Formula	Symmetry	System	Theory	Remark	Result
orthorhombic Si2N2O	No. 36	Si-site P (P_Si), charge -1, C1 symmetry	HSE06 at r2SCAN's lattice	-	bond length r(P–O) in the defect centre 1.603 Å
amorphous Ga-Zn oxide (Ga:Zn = 2:1)	-	Ga atom (bonded to 4 O; 3.28 Å from the defect) at an O vacancy with one H 2.8 Å away (charge -1; as H on metal; the missing O was bonded to 2 Ga and 1 Zn; the metals nearest to the vacant site are Ga at 1.5 Å, Ga at 1.5 Å, Zn at 2.6 Å, Ga at 3.5 Å and Zn at 3.5 Å)	HSE06 on r2SCAN geometries	such values missed their lab check; a learned potential made the glass; metals trap two of the electrons; the sign means little, as η is near 1	⁷¹Ga NMR quadrupolar coupling parameter C_Q -21.3 MHz
alpha-Al2O3	No. 167	Ta interstitial defect (Ta_i), charge +1, spin 1, about S6 symmetry, nucleus: O with 4 Al at 1.84 to 1.98 Å, 4.29 Å from the atom with the most spin, mean of 6 alike	hybrid DFT (HSE06)	the sign means little, as η is near 1	nuclear quadrupole coupling constant of ¹⁷O 2.21 MHz; asymmetry parameter η 0.91
cleavage of the Si–O bond in Si(CH2Cl)(CH3)2-OSiH3 (a model cluster for a silylated oxide or low-k dielectric) by aqueous HF2⁻	-	3 further explicit waters, etchant at 1 mol/L, associative path	ωB97M-V/SMD//B3LYP-D4	this method missed its lab check	G(reactant complex) − G(separated reactants) at 25 °C 30.3 kJ mol⁻¹; ΔG_TS1 vs. isolated reactants (Si–F bond making plus 2 H transfers, T = 25 °C) 75.4 kJ mol⁻¹; free energy of the adduct intermediate relative to the isolated reactants at 25 °C 69.9 kJ mol⁻¹; ΔG of the product complex vs. separated reactants (25 °C) 30.4 kJ mol⁻¹
the reaction N2H4* → NH2NH* + H* on Ir(111) precovered with 2.5 Me-amd per nm²	-	1.61 nm² cell, Me-amd: N,N'-dimethylacetamidinate	optB88-vdW//rev-vdW-DF2	the same calculation in rev-vdW-DF2 missed its lab check on clean surfaces' barriers	forward activation barrier from the adsorbed reactant 0.81 eV; reverse activation barrier from the separately adsorbed products 0.90 eV
clean p(2×2)-reconstructed Si0.5Ge0.5(100) surface with asymmetric dimers	-	C atom (bonded to 2 F and C, and to Si of the surface) of intact adsorbed hexafluorobutadiene, coverage 0.82 per nm²	r2SCAN ΔSCF on r2SCAN+rVV10 geometries	its lab check passed, but had no case like this; one random arrangement of the alloy	EB(C 1s) (adsorbate-free surface E_vac = 0, calibrated to one experimental line) 293.51 eV
cubic Ni3Si	No. 221	vacancy-assisted Ga migration, on Ni's site, paired with a vacancy of Ni	optB86b-vdW on r2SCAN geometries	the same calculation in r2SCAN missed its lab check; an upper bound	Ea for diffusion at constant cv 0.76 eV
wurtzite AlN	-	vacancy–B complex (V_N–B_Al), net spin 0 μB at charge +1 and 1 μB at charge 0	r2SCAN + one-dimensional multiphonon theory with HSE06 coupling	other routes probably dominate; such values missed their lab check badly, and real capture can be far faster	electron-capture cross section of the +1 charge state at 300 K, direct multiphonon process 3.5e-16 cm²
amorphous HfO2 with 6.7 F per nm²	-	ligand transfer F* + BBr3 → Br* + BFBr2, which hands Br to a top Hf atom (originally bonded to 5 F and 1 O), 1.19 nm² cell	ωB97M-V//r2SCAN+rVV10	r2SCAN+rVV10 missed its lab check on barriers; no saddle was found; one patch of a glass that a learned potential made; the surface is metastable, as it has a lower form	activation energy from the adsorbed state 0.99 eV
HfO2:Ca (Pca2₁, 6.25% cation-site substitution, 3.12% of O sites vacant for charge balance)	-	(111) film at -2% biaxial strain, one quasi-random Hf30Ca2O62 cell, lowest unconstrained path found for polarization reversal in 32 formula units	DFT-PBEsol	not checked against measurements	energy barrier for polarization reversal 24.1 meV per formula unit
S-adsorbed NiSi(010) (0.9 atoms/nm² on the bare surface, Pnma setting with b shortest)	-	reaction S(g) → S(surface), 1.13 nm² cell	RPBE//r2SCAN+rVV10	not checked against measurements; a rebuilt layer, which a real surface needn't reach; the starting surface has a lower form	mean reaction energy between zero coverage and this coverage -4.27 eV
interstitial O near the SiO2/4H-SiC interfaces on both polar faces	-	2.2 Å into the 4H-SiC from interface 2, the C face, (000-1), of 4H-SiC against SiO2, bonded to 3 Si at charge +2, bonded to 1 C + 2 Si at charge -2, Fermi level at the VBM of 4H-SiC, against O2 molecules	HISS	one site in one model; involves a charge that breaks a bond of the interface's own; not checked against measurements	defect formation energy in charge state -1 2.88 eV; defect formation energy in charge state -2 6.32 eV
HfZrO4	Pc	Al on Hf's site next to F on O's site, polar orthorhombic phase, Hf and Zr in alternate (001) planes, charge -1, spin 1/2, on the O site with 2 Hf and 1 Zr at a mean 2.11 Å, about C1 symmetry, nucleus: Zr with 7 O at 2.04 to 2.30 Å, 3.55 Å from the atom with the most spin	DD-PBE0 on HSE06 geometries	hardly checked against measurements for such a metal; much of the isotropic part may be the PAW potential's error; the isotropic part is numerically unsure by about 3 MHz; the orbital term is left out, and may be large; the isotropic part lacks core polarization	a_iso(⁹¹Zr) -8.99 MHz
a-In–Ga–Zn–O with cation ratio In:Ga:Zn = 3:2:1	-	O atom (bonded to 2 In and 2 Ga; 3.31 Å from the defect) at an O vacancy with one H 6.8 Å away (charge +1; as H on metal; the missing O was bonded to 2 In, 1 Ga and 1 Zn; the metals nearest to the vacant site are Zn at 1.9 Å, In at 1.9 Å, Ga at 2.3 Å, In at 2.5 Å and In at 3.4 Å)	HSE06 on r2SCAN geometries	such values missed their lab check; a learned potential made the glass; includes a lasting rearrangement of the glass	¹⁷O C_Q 3.09 MHz
amorphous In-Zn oxide (In:Zn = 1:2)	-	O atom (neighbours Zn at 1.96 Å (which has 4 O), In at 2.06 Å (5 O), Zn at 2.20 Å (4 O), In at 2.38 Å (6 O); 2.43 Å from the defect) at interstitial H (charge -1; as H on metal; nearest metals Zn at 1.7 Å, Zn at 2.0 Å, In at 2.0 Å, In at 2.8 Å and Zn at 3.3 Å)	LAK on r2SCAN geometries	such values missed their lab check; a learned potential made the glass; it may ionize in a larger cell; usually not the lowest form at this charge	¹⁷O C_Q -3.46 MHz; electric field gradient asymmetry parameter 0.41
amorphous-phase Ga2O3	-	one Kr atom, at one cell's lowest site, centred 2.58 Å from the nearest atom of the undisturbed glass, closest contact Kr to O 2.89 Å, at rest	r2SCAN+rVV10	a learned potential made the glass	guest harm. vib. freq. (highest, glass fixed) 130 cm⁻¹; 2nd highest harmonic frequency from the guest-only partial Hessian 120 cm⁻¹; 3rd highest harmonic normal-mode frequency of the gas species with the glass network fixed 80 cm⁻¹
macedonite (PbTiO3)	-	Ti-site Cr (Cr_Ti)	DD-RSH-CAM	less sure for a partly filled d or f shell; a charge may not be stable; this method missed its lab check	(+1/0) level relative to the valence band maximum 0.08 eV
fluorinated rutile SnO2(110) with 4.7 terminal and 4.7 bridging F per nm²	-	etch step *SnF2 + HCl(g) → *SnF2-Cl + H (on 1 O) (HCl splitting its H-Cl bond), at a site with one Sn that starts bonded to O at 2.02, O at 2.02, O at 2.03, O at 2.03, F at 2.08 and F at 2.08 Å, 1.29 nm² cell	rev-vdW-DF2//r2SCAN+rVV10	not checked against measurements; sensitive to the slab's thickness	product energy relative to the separated reactants 1.03 eV
hexagonal 4H-SiC(11-20), initially bare, with F adsorbed at 22.4 per nm²	-	1.07 nm² cell	RPBE//r2SCAN+rVV10	a rebuilt layer, which a real surface needn't reach; r2SCAN+rVV10 missed its lab check on level shifts	modification-induced vacuum level shift, measured against the potential deep inside the slab 1.53 eV
indium zinc oxide (amorphous, 2 In per 1 Zn)	-	O atom (bonded to 3 In and 1 Zn; to 4 In and 1 Zn without the defect; 2.49 Å from the defect) at an O vacancy (charge +2; the missing O was bonded to 3 In and 1 Zn; nearest metals In at 2.0 Å, Zn at 2.4 Å, In at 2.5 Å, In at 2.6 Å and Zn at 3.2 Å)	LAK on r2SCAN geometries	such values missed their lab check; a learned potential made the glass	¹⁷O C_Q -1.62 MHz
indium zinc oxide (amorphous, 1 In per 3 Zn)	-	Zn atom (neighbours O at 1.97, 1.98 and 2.12 Å; H at 1.63 Å; nearest metal Zn at 2.93 Å; 1.63 Å from the defect) at interstitial H (charge -1; as H on metal; nearest metals Zn at 1.6 Å, Zn at 1.7 Å, Zn at 2.8 Å, Zn at 3.1 Å and Zn at 3.2 Å)	LAK ΔSCF on r2SCAN geometries	not checked against measurements; a learned potential made the glass; usually not the lowest form at this charge; includes a lasting rearrangement of the glass; without the cell's charged background, about 0.2 eV higher per unit of positive charge	Zn 2p chemical shift in binding energy, referenced to the average of all Zn sites in the defect-free film 0.31 eV
baddeleyite-type (P21/c) ZrO2 with Sr substituting 3.12% of the cations, dopant-compensating vacancies on 1.56% of the O sites and additional uncompensated vacancies on 3.12% of the O sites	-	stress-free, one quasi-random Zr31SrO61 cell	r2SCAN+rVV10	not checked against measurements	Hill bulk modulus, BH 149 GPa; shear modulus G (VRH) 86 GPa
N dangling bond (backed by two Si) near the interface of Si3N4 on Si(001)	-	1.6 Å into the amorphous Si3N4 from interface 2, total charge -1, reaction: N-H → bare N + H in a nearby bond	DFT (r2SCAN)	one path at one site in one model; the bonds that change differ from those named; not checked against measurements	energy of the transition state relative to the neutral passivated site alone and an electron at the conduction edge of Si 2.84 eV
Si–Ge oxidation by Br2(aq) in SiGe modeled as the SiH2(GeH3)-GeH3 cluster	-	3 further explicit waters, etchant at 1 mol/L, one-step oxidation	ωB97M-V/C-PCM//B3LYP-D4	this method missed its lab check; the change with temperature is unreliable; ωB97M-V's barriers for Ge and SiGe are far above those from measured etch rates	common logarithm of the transition-state theory (TST) rate per bond per second in 1 molar etchant at 80 °C -6.7